Computed values

GGA-PBEsol run on Pt2Si [I4/mmm, No. 139], (100) surface plane, 3.9 Å thick finished: WF = 5.42 eV [experimental value: Pt2Si (I4/mmm): work function = 5.6 eV (approximate mid-value of reported values)]
vdW-DF-cx run on Ta2NbGe6 [C222, No. 21], (001) surface plane, 13.5 Å thick finished: WF = 4.29 eV
GGA-PBE run on WAs2 [C2/m], (100) surface, 7.9 Å film finished: WF = 4.54 eV
r²SCAN run on Mo, (111) surface plane, 4.5 Å thick (remark: doubtful) finished: WF = 3.90 eV [experimental value: work function = 4.55 eV (bcc, single crystal, (111) face)]
GGA-PBE run on Hf2TiC3 [Immm, No. 71], (001) surface plane, 14.3 Å thick finished: WF = 3.39 eV
HSEsol run on VTaTe4 [P2/m, No. 10], nanosheet, 1L (remark: doubtful: this k-mesh is coarse for a metal) finished: WF = 4.73 eV
r²SCAN run on In, (111)-oriented slab, about 9 Å thick, with tin in place of the outermost indium finished: WF = 4.31 eV
GGA-PBEsol run on LuNi2B2C [I4/mmm, No. 139], (100) surface plane, 5.1 Å thick finished: WF = 4.32 eV
r²SCAN run on 2H-VS2 [P63/mmc], sheet, 4 layers finished: WF = 5.91 eV
r²SCAN run on Sn2GeSi, (010) film, about 8 Å thick (on the ordered crystal's own axes) finished: WF = 4.41 eV
r²SCAN run on Pt3Ni4 [C2/m], (100) surface, 5.3 Å film finished: WF = 5.05 eV
PW91 run on CoNiSi4 [P4/mmm, No. 123], (101) surface plane, 6.2 Å thick finished: WF = 4.91 eV
GGA-PBEsol run on RbCuBr3 [Pbcn, No. 60], (010) surface plane, 18.3 Å thick (remark: not the ground state) finished: WF = 4.92 eV
GGA-PBEsol run on Fe3Co2Ni [P-3m1, No. 164], (11-20) surface plane, 8.0 Å thick finished: WF = 4.59 eV
GGA-PBE run on TaVP2 [Imm2], (100) surface, 4.9 Å film finished: WF = 4.64 eV
LDA run on β-MoSi2 [P6222, No. 180], (0001) surface plane, 13.1 Å thick finished: WF = 4.45 eV [experimental value: MoSi2 (I4/mmm): work function = 4.73 eV]
LDA run on α-MoB2 [P6/mmm], (11-20) surface, 10.6 Å film finished: WF = 5.55 eV
GGA-PBE run on LiPt [P-6m2, No. 187], (11-20) surface plane, 6.9 Å thick finished: WF = 3.65 eV
r²SCAN run on Sn2Si3C4Ge [R3m, No. 160], (11-20) surface plane, 5.1 Å thick finished: WF = 4.83 eV
HSEsol run on HfSeTe [P2/m, No. 10], nanosheet, layer count 2 finished: WF = 4.96 eV
r2SCAN+SOC run on Au3CuIn2, (110) film, about 8 Å thick, with Ga for the outermost In finished: WF = 4.72 eV
PBE+D3(BJ) run on FeNbSe4 [Cm, No. 8], nanosheet, 1L finished: WF = 4.71 eV
r²SCAN run on HfZrTiN3 [Imm2, No. 44], (010) surface plane, 9.0 Å thick finished: WF = 2.16 eV
GGA-PBE run on Sb2SeTe2, P substituting for Te (3-fold site) in a sheet, 1 in 14 (remark: doubtful) finished: WF = 4.82 eV